Computed values

Pt2 Sn1 Y1 (P6$_{3}$/mmc, #194) was studied in DFT-r2SCAN, where its total magnetic moment per atom equals 0.00 μB/atom.
Ba2 Bi1 I1 (R$\bar{3}$m, #166) was studied in DFT-PBE, where its total magnetic moment per atom equals 0.00 μB/atom.
Mn2 Sn1 Ta1 (Fm$\bar{3}$m, #225) was studied in DFT-r2SCAN, where its total magnetic moment per atom equals 1.33 μB/atom.
Within DFT-HSE06, As2 Mg1 Mn2 (P$\bar{3}$m1, #164) is found to have a total magnetic moment per atom of 0.00 μB/atom.
Fe1 O4 P1 (C2, #5) was studied in DFT-r2SCAN, where its total magnetic moment per atom equals 0.00 μB/atom.
Within DFT-HSE06, Cs1 O8 P2 Sb1 (P$\bar{3}$, #147) is found to have a total magnetic moment per atom of 0.00 μB/atom.
Within DFT-PBE, Ni1 Sb1 Ti1 (F$\bar{4}$3m, #216) is found to have a total magnetic moment per atom of 0.00 μB/atom.
Na2Co3S4 (Cm) was studied in DFT-r2SCAN, where its total magnetic moment per atom equals 0.33 μB/atom.